Calculated properties

When the reaction CNH* → CN* + H* on Al-terminated Al3Ti(110) is calculated with rev-vdW-DF2 (remark: not checked against measurements), the reaction energy for separately adsorbed reactants and products is -0.10 eV.

When pyrite-type PtBi2 (Pa-3) (r2SCAN structure) is calculated with DFT (r2SCAN) (remark: without dispersion, so weakly bound layers or chains may lie too far apart), the ρ₀ × λ, isotropic constant electron mean free path is 29.3 ×10⁻¹⁶ Ω m².

We ran HSE06 (relaxed in HSE06) on O interstitial in amorphous Ga2O3 (at a site where it rests at charge 0 as a peroxide ion, with O bonded to Ga at 1.95 Å, Ga at 2.10 Å, and O bonded to Ga at 1.93 Å, Ga at 2.01 Å, Fermi level at the conduction band minimum, against ½O2) (remark: a learned potential made the glass; not checked against measurements, and a related check on crystals missed; one site in one model) and found that its defect formation energy E^f[X^q] for q = 0 is 0.88 eV, its defect formation energy E^f[X^q] for q = -1 is -0.74 eV and its defect formation energy E^f[X^q] for q = -2 is -2.35 eV.

When a B_i center in 4H-SiC (P63mc) (4H polytype, charge 0, spin 1/2, about Cs symmetry, nucleus: C with 4 Si at 1.84 to 1.91 Å, 2.63 Å from the atom with the most spin, mean of 2 alike) is calculated with r2SCAN on HSE06 geometries (remark: this charge is never the stable one), the integrated spin magnetization in the atom's Voronoi volume is 0.029 electrons.

When an F atom (in F3S, which has no bond to the surface; bonded to S; one of 3 alike) of reacted SF6 (split into F3S (with no bond to the surface) and 3 × F (on Cu)) on pristine Cu(111) (coverage 1.14 per nm²) is calculated with r2SCAN on r2SCAN+rVV10 geometries (remark: other products may be lower; a charge-transfer final state, so the main line may lie higher), the F Bader charge (core-hole state, incl. hole charge) is 0.01 e and the extra electrons in the adsorbate's Bader volumes with the core hole relative to the ground state (overestimate of charge transfer) is 0.70.

When SiHI2(ads) → SiHI(ads) + I(ads) on hexagonal MoSi2(10-11) (Si termination) is calculated with RPBE//rev-vdW-DF2 (remark: the surface itself rearranges; an adsorbate has partly split), the forward barrier E_a,fwd, referenced to the adsorbed reactant is 0.06 eV.

When cubic Al2La (Fd-3m) (0.2 at.% excess La) is calculated with RPBE + transition-state theory with r2SCAN vibrations (remark: the same calculation in r2SCAN missed its lab check on diffusion in compounds; a lower path may exist), the activation energy for net-transport (not tracer) diffusion of La at 300 °C is 1.49 eV, the base-10 logarithm of the net-transport diffusion coefficient of lanthanum, as distinct from its tracer value, in cm²/s at 100 °C is -25.3, the base-10 logarithm of the net-transport diffusion coefficient of lanthanum, as distinct from its tracer value, in cm²/s at 300 °C is -18.3 and the base-10 logarithm of the net-transport diffusion coefficient of lanthanum, as distinct from its tracer value, in cm²/s at 400 °C is -16.3.

When a Ca_i center in Si (charge +1, spin 1/2, about C3v symmetry, nucleus: Si with 4 Si at 2.36 Å, 7.07 Å from the atom with the most spin, mean of 3 alike) is calculated with PBEsol on HSE06 geometries (remark: probably depends on the cell's size), the integrated spin magnetization in the atom's Voronoi volume is 0.003 electrons.

When the gas-phase reaction GaH2(OH) → GaH + H2O is calculated with ωB97M(2)//PBE0-D3(BJ) (remark: not checked against measurements), the molar enthalpy of reaction, Δ_rH_m, at 298 K is 130.7 kJ mol⁻¹.

We ran DFT (r2SCAN) on a free-standing 1.18 nm thick (001) film of NbAs (I41md) (8 atomic layers, unlike faces with the top one Nb-terminated, with 8.3 N atoms/nm² adsorbed in an ordered layer on the top face) and found that its Fermi-level DOS normalized per conductor atom is 0.460 states/(eV atom).

We ran harmonic transition-state theory on RPBE//rev-vdW-DF2 on the reaction Al(CH3)(Cp)* → Al(CH3)* + (Cp)* on Al/Sc-terminated Al3Sc(111) and found that its log10 of the forward rate constant in s⁻¹ at 200 °C is 12.5, its log10 of the forward rate constant in s⁻¹ at 300 °C is 12.6, its log10 of the forward rate constant in s⁻¹ at 400 °C is 12.7 and its log10 of the reverse rate constant in s⁻¹ at 300 °C, per site at unit coverages is 4.4.

We ran LAK on cubic Sc4Ru7Ge6 (Im-3m) (r2SCAN structure) and found that its ρ₀ × λ, isotropic constant electron mean free path is 24.5 ×10⁻¹⁶ Ω m².